## a free-standing (001) film of 6 cation layers cut from monoclinic (P21/c) HfO2, with 2 HF taken up on each face per 26 Å² cell
r2SCAN+rVV10 results
remark: not checked against measurements
surface energy (mean of both faces, relative to the crystal and free HF at 0 K): -0.69 J/m²
energy relative to the bulk monoclinic (P21/c) phase and free HF at 0 K: -189.8 meV per cation
energy change from the bare film (per HF taken up, negative if favorable): -2.242 eV

## isolated GaN(10-10) slab of 6 cation planes built from the P6_3mc wurtzite phase, 2×1 cell, with 5 H2O taken up on each face per 33 Å² cell
r2SCAN on r2SCAN+rVV10 geometries results
remark: the same calculation in r2SCAN+rVV10 missed its lab check
surface energy (mean of both faces, relative to the crystal and free H2O at 0 K): -1.52 J/m²
energy change from the bare film (per H2O taken up, negative if favorable): -1.402 eV

## TiSi (201) surface (space group Pnma), outer planes as cut: Ti/Ti/TiSi/Si at depths of 0.0/0.1/0.7/1.3 Å, axes: 6.5 × 3.6 × 5.0 Å
optB88-vdW//rev-vdW-DF2 results
remark: not checked against measurements
surface energy (at mid-range chemical potentials): 2.70 J/m²

## unsupported (001) nanosheet comprising 6 cationic layers of m-Hf0.5Zr0.5O2 (P21/c), Hf and Zr in alternate planes, with 1 HF taken up on each face per 27 Å² cell
one-shot HSE06 on r2SCAN+rVV10 orbitals and geometries results
remark: not checked against measurements
surface energy (mean of both faces, relative to the crystal and free HF at 0 K): 0.14 J/m²
energy relative to the bulk monoclinic (P21/c) phase and free HF at 0 K: 39.1 meV per cation
energy of the crystal that it was cut from relative to the bulk monoclinic (P21/c) phase: 0.1 meV per cation
energy change from the bare film (per HF taken up, negative if favorable): -2.328 eV

## (210) slab in vacuum with 11 cation layers cleaved from bulk rock-salt MgO (space group Fm-3m), bare
r2SCAN on r2SCAN+rVV10 geometries results
remark: not checked against measurements
surface energy (mean of both faces): 1.87 J/m²
energy relative to the bulk rock salt (Fm-3m) phase: 415.6 meV per cation
magnitude of the difference between its faces' vacuum levels: 0.00 eV

## a free-standing (010) film of 6 cation layers cut from polar orthorhombic (Pca21) ZrO2, polar axis c, with 2 H2O taken up on each face per 27 Å² cell
PBEsol on r2SCAN+rVV10 geometries results
remark: the same calculation in r2SCAN+rVV10 missed its lab check
surface energy (mean of both faces, relative to the crystal and free H2O at 0 K): -0.17 J/m²
energy change from the bare film (per H2O taken up, negative if favorable): -1.576 eV

## 5-cation-layer CeO2(111) slab (fluorite, Fm-3m) in vacuum, bare
r2SCAN on r2SCAN+rVV10 geometries results
remark: not checked against measurements
surface energy (mean of both faces): 0.84 J/m²
energy relative to the bulk cubic (fluorite, Fm-3m) phase: 268.3 meV per cation
magnitude of the difference between its faces' vacuum levels: 0.01 eV

## isolated ZnO(10-10) slab of 6 cation planes built from the P6_3mc wurtzite phase, 2×1 cell, with 2 × (O replaced by 2 F) on each face per 34 Å² cell
LDA on r2SCAN+rVV10 geometries results
remark: not checked against measurements
surface energy (mean of both faces, relative to the crystal and free HF and H2O at 0 K): -0.10 J/m²
energy relative to the bulk wurtzite (P63mc) phase and free HF and H2O at 0 K: -17.8 meV per cation
energy change from the bare film (per O replaced by 2 F, taking up HF and giving off H2O, negative if favorable): -1.295 eV
magnitude of the difference between its faces' vacuum levels: 0.00 eV

## isolated Al2O3(100) slab of 6 cation layers built from the θ phase (C2/m), indexed on a 11.8 × 2.9 × 5.6 Å cell, 2×1 cell, with 1 NH3 taken up on each face per 33 Å² cell
r2SCAN+rVV10 results
remark: not checked against measurements
surface energy (mean of both faces, relative to the crystal and free NH3 at 0 K): 0.52 J/m²
energy relative to the bulk α (corundum, R-3c) phase and free NH3 at 0 K: 165.2 meV per cation
energy of the crystal that it was cut from relative to the bulk α (corundum, R-3c) phase: 76.9 meV per cation
energy change from the bare film (per NH3 taken up, negative if favorable): -0.970 eV

## Ir (space group Fm-3m), (7 -1 1) face, unreconstructed, vicinal to (100)
r2SCAN+rVV10 on rescaled PBEsol geometries results
remark: not checked against measurements
surface energy: 3.58 J/m²

## a free-standing (10-10) film of 2 cation layers cut from wurtzite (P63mc) AlN, bare
r2SCAN on r2SCAN+rVV10 geometries results
remark: not checked against measurements; it may have no barrier to the lower form; only metastable
surface energy (mean of both faces): 2.29 J/m²
energy relative to the bulk wurtzite (P63mc) phase: 1099.3 meV per cation
magnitude of the difference between its faces' vacuum levels: 0.00 eV

## TiN (553) surface (space group Fm-3m), unreconstructed, vicinal to N-ended (111), lowest-energy edge termination in PBEsol at midway chemical potentials, whose least coordinated atom is N with 3 neighbours, with 0.67 fewer N atoms per period than the crystal and its terraces would have
GGA-PBEsol results
remark: not checked against measurements
surface energy (chemical potentials midway between the pure elements' limits): 3.44 J/m²

## AlNi (space group Pm-3m), (5 -1 1) face, unreconstructed, vicinal to Al-ended (100), second lowest-energy edge termination in PBEsol at midway chemical potentials, whose least coordinated atom is Al with 6 neighbours, stoichiometric
RPBE on rescaled PBEsol geometries results
remark: not checked against measurements
surface energy (chemical potentials midway between the pure elements' limits): 1.93 J/m²

## free-standing brookite TiO2(210) slab with 4 cation layers, indexed on a 9.2 × 5.4 × 5.1 Å cell, bare
r2SCAN on r2SCAN+rVV10 geometries results
remark: not checked against measurements
surface energy (mean of both faces): 0.91 J/m²
magnitude of the difference between its faces' vacuum levels: 0.01 eV

## VAl3 (space group I4/mmm), (100) surface, axes: 3.8 × 3.8 × 8.3 Å
RPBE//rev-vdW-DF2 results
remark: not checked against measurements
surface energy: 1.75 J/m²

## RhSi (102) surface (space group Pnma), outer planes as cut: Rh/Si/RhSi/Si at depths of 0.0/0.1/0.5/0.8 Å, axes: 5.6 × 3.1 × 6.4 Å
optB88-vdW//rev-vdW-DF2 results
remark: not checked against measurements
surface energy: 2.38 J/m²

## IrSi (011) surface (space group Pnma), outer planes as cut: Ir2/Ir2/Si2/Si2 at depths of 0.0/0.3/1.1/2.1 Å, axes: 5.6 × 3.3 × 6.3 Å
optB88-vdW//rev-vdW-DF2 results
remark: not checked against measurements
surface energy (at mid-range chemical potentials): 2.76 J/m²